1. beta-gallium sesquioxide, Agᵢ diffusion, path: the lowest for long-range travel along one line, charge +1: r2SCAN meta-GGA (remark: not checked against measurements) lowest principal value of the saddle's elastic dipole less the ground state's orientation average (positive if it expands the crystal) -1.9 eV, middle principal value of the saddle's elastic dipole less the ground state's orientation average (positive if it expands the crystal) 0.1 eV, highest principal value of the saddle's elastic dipole less the ground state's orientation average (positive if it expands the crystal) 0.4 eV
2. wurtzite ZnO (P63mc), Si migration by the interstitial mechanism, path: the lowest for long-range travel within one plane, charge +4: HSE06 hybrid DFT (remark: a rival form or path lies close; not checked against measurements) lowest principal value of the saddle's elastic dipole less the ground state's orientation average (positive if it expands the crystal) 6.1 eV, middle principal value of the saddle's elastic dipole less the ground state's orientation average (positive if it expands the crystal) 12.6 eV, highest principal value of the saddle's elastic dipole less the ground state's orientation average (positive if it expands the crystal) 14.9 eV
3. monoclinic zirconium(IV) oxide (P2₁/c, No. 14), diffusion of oxygen-site fluorine via oxygen vacancies, path: the lowest for long-range travel within one plane, charge +3: DFT (PBEsol) (remark: the pair may not be bound; a rival form or path lies close; not checked against measurements) lowest principal value of the saddle's elastic dipole less the ground state's orientation average (positive if it expands the crystal) -8.1 eV, middle principal value of the saddle's elastic dipole less the ground state's orientation average (positive if it expands the crystal) -1.7 eV, highest principal value of the saddle's elastic dipole less the ground state's orientation average (positive if it expands the crystal) 1.5 eV
4. zinc-blende SiGe (F-43m), Au migration by the interstitial mechanism, an ordered alloy, path: the lowest for long-range travel, charge -1: HSE06 hybrid DFT (remark: a rival form or path lies close; not checked against measurements) lowest principal value of the saddle's elastic dipole less the ground state's orientation average (positive if it expands the crystal) -11.4 eV, middle principal value of the saddle's elastic dipole less the ground state's orientation average (positive if it expands the crystal) 5.7 eV, highest principal value of the saddle's elastic dipole less the ground state's orientation average (positive if it expands the crystal) 5.7 eV
5. c-diindium trioxide, Beᵢ diffusion, path: the lowest for long-range travel, charge +2: HSE06 hybrid DFT (remark: a rival form or path lies close; not checked against measurements) lowest principal value of the saddle's elastic dipole less the ground state's orientation average (positive if it expands the crystal) -14.1 eV, middle principal value of the saddle's elastic dipole less the ground state's orientation average (positive if it expands the crystal) -2.6 eV, highest principal value of the saddle's elastic dipole less the ground state's orientation average (positive if it expands the crystal) 0.9 eV
6. diamond cubic Si (Fd-3m), Br migration by the interstitial mechanism, path: the lowest for long-range travel, charge +1: r2SCAN meta-GGA (remark: a change of spin could lower the barrier; a rival form or path lies close; this method missed its lab check) lowest principal value of the saddle's elastic dipole less the ground state's orientation average (positive if it expands the crystal) -4.8 eV, middle principal value of the saddle's elastic dipole less the ground state's orientation average (positive if it expands the crystal) 2.8 eV, highest principal value of the saddle's elastic dipole less the ground state's orientation average (positive if it expands the crystal) 7.8 eV
7. fluorite-type cobalt disilicide (Fm3̄m, No. 225), diffusion of cobalt-site tantalum via cobalt vacancies, path: the lowest for long-range travel: DFT (PBEsol) (remark: not checked against measurements) lowest principal value of the saddle's elastic dipole less the ground state's orientation average (positive if it expands the crystal) -3.3 eV, middle principal value of the saddle's elastic dipole less the ground state's orientation average (positive if it expands the crystal) 8.2 eV, highest principal value of the saddle's elastic dipole less the ground state's orientation average (positive if it expands the crystal) 14.1 eV
8. c-boron monoarsenide, Pᵢ diffusion, path: the lowest for long-range travel, charge -1: DFT (PBEsol) (remark: not checked against measurements) lowest principal value of the saddle's elastic dipole less the ground state's orientation average (positive if it expands the crystal) -9.6 eV, middle principal value of the saddle's elastic dipole less the ground state's orientation average (positive if it expands the crystal) -0.6 eV, highest principal value of the saddle's elastic dipole less the ground state's orientation average (positive if it expands the crystal) 12.4 eV
9. sapphire (aluminum(III) oxide), Caᵢ diffusion, path: the lowest for long-range travel, charge +2: DFT (PBEsol) (remark: not checked against measurements) lowest principal value of the saddle's elastic dipole less the ground state's orientation average (positive if it expands the crystal) -8.9 eV, middle principal value of the saddle's elastic dipole less the ground state's orientation average (positive if it expands the crystal) -1.3 eV, highest principal value of the saddle's elastic dipole less the ground state's orientation average (positive if it expands the crystal) 38.9 eV
10. wurtzite AlN (P63mc), Cr migration by the interstitial mechanism, path: the lowest for long-range travel within one plane, charge 0: r2SCAN meta-GGA (remark: a change of spin could lower the barrier; the supercell may bias an open shell's anisotropy; not checked against measurements) lowest principal value of the saddle's elastic dipole less the ground state's orientation average (positive if it expands the crystal) 2.5 eV, middle principal value of the saddle's elastic dipole less the ground state's orientation average (positive if it expands the crystal) 6.2 eV, highest principal value of the saddle's elastic dipole less the ground state's orientation average (positive if it expands the crystal) 25.6 eV
11. m-hafnium(IV) oxide, Heᵢ diffusion, path: the lowest for long-range travel within one plane, charge 0: DFT (PBEsol) (remark: not checked against measurements) lowest principal value of the saddle's elastic dipole less the ground state's orientation average (positive if it expands the crystal) 1.2 eV, middle principal value of the saddle's elastic dipole less the ground state's orientation average (positive if it expands the crystal) 6.7 eV, highest principal value of the saddle's elastic dipole less the ground state's orientation average (positive if it expands the crystal) 9.8 eV
12. CuAu-I ordered InGaAs2 (P-4m2), H migration by the interstitial mechanism, an ordered alloy, path: the lowest for long-range travel along one line, charge +1: r2SCAN meta-GGA (remark: a rival form or path lies close; not checked against measurements) lowest principal value of the saddle's elastic dipole less the ground state's orientation average (positive if it expands the crystal) -8.0 eV, middle principal value of the saddle's elastic dipole less the ground state's orientation average (positive if it expands the crystal) -1.2 eV, highest principal value of the saddle's elastic dipole less the ground state's orientation average (positive if it expands the crystal) -0.9 eV
13. rock-salt magnesium monoxide, Niᵢ diffusion, path: the lowest for long-range travel, charge 0: HSE06 hybrid DFT (remark: not checked against measurements) lowest principal value of the saddle's elastic dipole less the ground state's orientation average (positive if it expands the crystal) -5.8 eV, middle principal value of the saddle's elastic dipole less the ground state's orientation average (positive if it expands the crystal) -2.1 eV, highest principal value of the saddle's elastic dipole less the ground state's orientation average (positive if it expands the crystal) 5.0 eV
14. c-boron nitride, diffusion of boron-site gallium via boron vacancies, path: the lowest for long-range travel, charge -3: r2SCAN meta-GGA (remark: not checked against measurements) lowest principal value of the saddle's elastic dipole less the ground state's orientation average (positive if it expands the crystal) -8.2 eV, middle principal value of the saddle's elastic dipole less the ground state's orientation average (positive if it expands the crystal) -4.0 eV, highest principal value of the saddle's elastic dipole less the ground state's orientation average (positive if it expands the crystal) 14.5 eV
15. Cu (Fm-3m), F migration by the interstitial mechanism, path: the lowest for long-range travel: RPBE (remark: the same calculation in PBEsol missed its lab check) lowest principal value of the saddle's elastic dipole less the ground state's orientation average (positive if it expands the crystal) -3.5 eV, middle principal value of the saddle's elastic dipole less the ground state's orientation average (positive if it expands the crystal) 1.9 eV, highest principal value of the saddle's elastic dipole less the ground state's orientation average (positive if it expands the crystal) 1.9 eV
16. C (Fd-3m), O migration by the interstitial mechanism, path: the lowest for long-range travel, charge 0: DFT (PBEsol) (remark: the same calculation in r2SCAN missed its lab check) lowest principal value of the saddle's elastic dipole less the ground state's orientation average (positive if it expands the crystal) -17.6 eV, middle principal value of the saddle's elastic dipole less the ground state's orientation average (positive if it expands the crystal) -13.0 eV, highest principal value of the saddle's elastic dipole less the ground state's orientation average (positive if it expands the crystal) 30.7 eV